{"formula": "FeCl3(H2O)2⁻ (aq)", "case": "trigonal bipyramidal, quintet", "xc": "B3LYP-D4/C-PCM with no outer waters", "O-H bond length of the most positive H [Å]": 0.972, "zero-point energy [kJ/mol]": 132.9, "coordination number of Fe": 5}
{"formula": "silicon (space group Fd-3m) substitutionally doped with germanium to 3.9×10²⁰ atoms/cm³ (0.781 atomic percent)", "case": "periodic arrangement of neutral dopant atoms, cell size and shape as in the undoped r2SCAN bulk", "xc": "r²SCAN", "mean linear lattice strain if the cell were freed [%]": 0.030, "linear lattice strain per dopant density [Å³]": 0.77}
{"formula": "gas-phase dissociative ionization e⁻ + InMe3(NMe3) → InMe3 + NMe3⁺ + 2 e⁻", "xc": "B2GP-PLYP-D3(BJ)//ωB97X-D3(BJ)", "remark": "not checked against measurements", "thermochemical threshold energy at 0 K [eV]": 8.59}
{"formula": "β-silicon nitride", "case": "O_i defect, N_defect = 1e20 cm^-3, charge state -2, free-carrier scattering omitted", "xc": "HSE06 (partly with r²SCAN force constants) + T-matrix and Boltzmann transport", "remark": "the same calculation in r2SCAN missed its lab check on dopants that give free carriers; the defect's scattering is probably a little low; this method makes the pure crystal's conductivity far too high", "mean phonon-defect scattering rate from the force-constant change alone (2 THz) [ns⁻¹]": 0.32, "mean phonon-defect scattering rate from the force-constant change alone (3 THz) [ns⁻¹]": 4.8, "mean phonon-defect scattering rate from the force-constant change alone (4 THz) [ns⁻¹]": 5.7, "mean phonon-defect scattering rate from the force-constant change alone (6 THz) [ns⁻¹]": 48, "mean phonon-defect scattering rate from the force-constant change alone (8 THz) [ns⁻¹]": 110, "mean phonon-defect scattering rate from the force-constant change alone (12 THz) [ns⁻¹]": 130}
{"formula": "underdense amorphous InGaZnO4 of density 5.24 g/cm³", "case": "10 O atoms (those within 4 Å of the defect) at interstitial H (charge -1; as H on metal; nearest metals Zn at 1.7 Å, Zn at 1.8 Å, Zn at 2.9 Å, In at 3.0 Å and Ga at 3.6 Å)", "xc": "r²SCAN", "remark": "not checked against measurements; a learned potential made the glass; usually not the lowest form at this charge; includes a lasting rearrangement of the glass; without the cell's charged background, about 0.2 eV higher per unit of positive charge", "mean initial-state O 1s binding-energy shift (relative to the same atoms without the defect) [eV]": -0.16}
{"formula": "ZrO2 (polar orthorhombic, No. 29) doped with Sc and Mo on 6.25% and 3.12% of the cation sites respectively", "case": "fully relaxed, single Zr29Sc2MoO64 SQS", "xc": "r²SCAN+rVV10", "remark": "not checked against measurements", "lattice constant a [Å]": 5.268, "lattice constant b [Å]": 5.049, "lattice constant c [Å]": 5.076}
{"formula": "clean Cu(100) surface after uptake of 11.8 O atoms/nm²", "case": "surface unit cell of 1.01 nm²", "xc": "r²SCAN+rVV10", "remark": "a rebuilt layer, which a real surface needn't reach; this method missed its lab check on level shifts", "work function [eV]": 5.10, "change in work function from the unmodified surface [eV]": 0.50}
{"formula": "gas-phase reaction Al(CH3CH(CH2)CH3)2(acac) → Al(CH3CH(CH2)CH3)(acac) + CH3CH(CH2)CH3", "case": "acac: acetylacetonate", "xc": "a collision-limit estimate on CCSD(T)//PBE0-D3(BJ) with Lindemann falloff", "remark": "not checked against measurements", "log10 of an upper bound on the rate constant in s⁻¹ (300 °C, in 100 Pa of N2)": -7.0}
{"formula": "α-cristobalite SiO2(101) with 4.9 single silanols per nm²", "case": "etch step (*O)3Si(SH) + HCl(g) → (*O)3SiCl + H2S(g) (HCl replacing SH), 1.63 nm² cell", "xc": "HSE06-D3(BJ)//r²SCAN+rVV10 with a CCSD(T) cluster correction", "remark": "r2SCAN+rVV10 missed its lab check on barriers; a higher saddle may lie on the way; a lower path may exist; the saddle covers only a later part of the step; the saddle covers only part of the step", "reverse barrier (from the adsorbed products) [eV]": 1.77}
{"formula": "the reaction SiHCH3* → CH3* + SiH* on Si-terminated CoSi2(111)", "xc": "harmonic transition-state theory on rev-vdW-DF2", "remark": "this method missed its lab check on barriers", "log10 of the forward rate constant in s⁻¹ (200 °C)": -1.6, "log10 of the forward rate constant in s⁻¹ (300 °C)": 0.8, "log10 of the forward rate constant in s⁻¹ (400 °C)": 2.6, "log10 of the backward rate constant in s⁻¹ (300 °C, per site at unit coverages)": 2.1}
{"formula": "t-Hf0.5Zr0.5O2 (101) slab in vacuum (P42/nmc, 10 cation layers)", "case": "indexed with a = 3.6 Å, b = 3.6 Å, c = 5.2 Å, alternating Hf/Zr layers, no adsorbates", "xc": "r²SCAN+rVV10", "remark": "not checked against measurements; the k-mesh can miss a band edge", "ionisation energy (mean of both faces) [eV]": 7.13, "electron affinity (mean of both faces) [eV]": 2.77, "calculated band gap (counting any surface states) [eV]": 4.4}
{"formula": "5-atom Nb cluster on the bare TiN(100) surface", "case": "lowest in energy among the flat-lying isomers", "xc": "r²SCAN+rVV10", "shortest Nb-Nb distance within the cluster [Å]": 2.48, "shortest distance to a surface N atom [Å]": 2.02, "net Bader charge on the cluster [e]": 0.84, "net Hirshfeld spin moment on the cluster [μB]": 2.9, "adhesion energy against the free cluster frozen in this shape (positive if bound) [eV]": 14.13}